{"formula": "Zr2Ti3VO2", "sg": "Imm2", "case": "-1.2% uniaxial strain along [010]", "xc": "HSE12s", "density of states within about 0.2 eV of the Fermi level [states/eV per atom]": 0.464}
{"formula": "Ca3CuAl3Ge2", "sg": "P-62m, #189", "xc": "DFT-PBEsol", "density of states within about 0.2 eV of the Fermi level [states/eV per atom]": 0.228, "shear modulus (Hill average) [GPa]": 53.35, "Young's modulus (Hill average) [GPa]": 125.5, "elastic constant C11 [GPa]": 123.4, "elastic constant C12 [GPa]": 31.92, "elastic constant C13 [GPa]": 34.58}
{"formula": "Ni2Ir", "sg": "P-6m2, #187", "xc": "HISS", "remark": "doubtful: the cell isn't fully relaxed", "density of states within about 0.2 eV of the Fermi level [states/eV per atom]": 0.360, "spin polarisation near the Fermi level [%]": -27.56, "largest spin moment on one atom [μB]": 1.255}
{"formula": "ordered W0.5Mo1.5Ta", "sg": "Cmm2, #35", "xc": "SOGGA", "density of states within about 0.2 eV of the Fermi level [states/eV per atom]": 0.540}